| crystal | space group | functional | result |
|---|---|---|---|
| SrBeGe | P63/mmc | r2SCAN meta-GGA | mean atomic volume 22.0 Å^3/atom |
| titanium diphosphide | Pnma | DFT (PBEsol) | computed E_gap 0.00 eV |